Simulation summary

a-SiO$_{2}$ with a surface OH coverage of 4.1 per nm², tricarbonyl(trimethylenemethane)ruthenium adsorbed on a full inhibitor layer of benzotriazole (bound by benzotriazole + OH* → C6H4N3* + H2O; 2.1 per nm²), less one molecule per cell,, in-plane cell area 1.45 nm²
functional: transition-state theory on r2SCAN+rVV10
remark: not checked against measurements; one patch of a glass that a learned potential made; the reference layer relaxed to a lower form; the slab has a lower form; with estimated vibrations
Arrhenius E$_{des}$ for intact molecular desorption at 250 °C: 0.62 eV
log10 of the desorption prefactor of the molecularly adsorbed species in s⁻¹ at 250 °C: 17.6
common logarithm of k$_{des}$ in s⁻¹ for the molecularly adsorbed species leaving intact at 150 °C: 10.1
common logarithm of k$_{des}$ in s⁻¹ for the molecularly adsorbed species leaving intact at 250 °C: 11.6
common logarithm of k$_{des}$ in s⁻¹ for the molecularly adsorbed species leaving intact at 350 °C: 12.5

amorphous Al2O3 with 7.2 OH per nm², (2,4-dimethylpentadienyl)(ethylcyclopentadienyl)ruthenium adsorbed, 1.11 nm² cell
functional: transition-state theory on HSE06-D3(BJ)//r2SCAN+rVV10
remark: not checked against measurements; one patch of a glass that a learned potential made; the slab has a lower form
Arrhenius E$_{des}$ for intact molecular desorption at 250 °C: 1.25 eV
common logarithm of k$_{des}$ in s⁻¹ for the molecularly adsorbed species leaving intact at 150 °C: 3.4
common logarithm of k$_{des}$ in s⁻¹ for the molecularly adsorbed species leaving intact at 250 °C: 6.2
common logarithm of k$_{des}$ in s⁻¹ for the molecularly adsorbed species leaving intact at 350 °C: 8.1
common logarithm of k$_{des}$ in s⁻¹ for the molecularly adsorbed species leaving intact at 450 °C: 9.5

NH$_{2}$/NH-terminated amorphous Si$_{3}$N$_{4}$ (4.3 NH$_{2}$/nm², 4.3 NH/nm²), ethanethiol adsorbed, in-plane cell area 1.16 nm²
functional: transition-state theory on HSE06-D3(BJ)//r2SCAN+rVV10
remark: not checked against measurements; one patch of a glass that a learned potential made; the slab has a lower form
Arrhenius E$_{des}$ for intact molecular desorption at 250 °C: 0.66 eV
common logarithm of k$_{des}$ in s⁻¹ for the molecularly adsorbed species leaving intact at 150 °C: 8.6
common logarithm of k$_{des}$ in s⁻¹ for the molecularly adsorbed species leaving intact at 250 °C: 10.1
common logarithm of k$_{des}$ in s⁻¹ for the molecularly adsorbed species leaving intact at 350 °C: 11.2
common logarithm of k$_{des}$ in s⁻¹ for the molecularly adsorbed species leaving intact at 450 °C: 11.9

clean W(110) surface, (cyclopentadienyl)tris(dimethylamido)hafnium adsorbed on a full inhibitor layer of isopropanol (bound by iPrOH → C3H7O* + ½ H2; 4.0 per nm²), less one molecule per cell,, in-plane cell area 1.48 nm²
functional: transition-state theory on r2SCAN+rVV10
remark: not checked against measurements; with estimated vibrations
Arrhenius E$_{des}$ for intact molecular desorption at 250 °C: 0.64 eV
log10 of the desorption prefactor of the molecularly adsorbed species in s⁻¹ at 250 °C: 19.1
common logarithm of k$_{des}$ in s⁻¹ for the molecularly adsorbed species leaving intact at 150 °C: 11.4
common logarithm of k$_{des}$ in s⁻¹ for the molecularly adsorbed species leaving intact at 250 °C: 12.9

a-HfO$_{2}$ with a surface OH coverage of 6.7 per nm², HfCl4 adsorbed on a full inhibitor layer of ethanol (bound by EtOH + OH* → C2H5O* + H2O; 5.9 per nm²), in-plane cell area 1.19 nm²
functional: transition-state theory on r2SCAN+rVV10
remark: not checked against measurements; one patch of a glass that a learned potential made; with estimated vibrations
Arrhenius E$_{des}$ for intact molecular desorption at 250 °C: 0.44 eV
log10 of the desorption prefactor of the molecularly adsorbed species in s⁻¹ at 250 °C: 16.5
common logarithm of k$_{des}$ in s⁻¹ for the molecularly adsorbed species leaving intact at 150 °C: 11.3
common logarithm of k$_{des}$ in s⁻¹ for the molecularly adsorbed species leaving intact at 250 °C: 12.3
common logarithm of k$_{des}$ in s⁻¹ for the molecularly adsorbed species leaving intact at 350 °C: 12.9

clean Ru(0001) surface, tetraisopropoxohafnium adsorbed on a full inhibitor layer of (dimethylamino)trimethylsilane (bound by SiMe3(NMe2) → SiC5H14N* + ½ H2; 1.9 per nm²), less one molecule per cell,, in-plane cell area 1.57 nm²
functional: transition-state theory on r2SCAN+rVV10
remark: not checked against measurements; with estimated vibrations
Arrhenius E$_{des}$ for intact molecular desorption at 250 °C: 2.40 eV
log10 of the desorption prefactor of the molecularly adsorbed species in s⁻¹ at 250 °C: 21.6
common logarithm of k$_{des}$ in s⁻¹ for the molecularly adsorbed species leaving intact at 150 °C: -7.0
common logarithm of k$_{des}$ in s⁻¹ for the molecularly adsorbed species leaving intact at 250 °C: -1.5
common logarithm of k$_{des}$ in s⁻¹ for the molecularly adsorbed species leaving intact at 350 °C: 2.2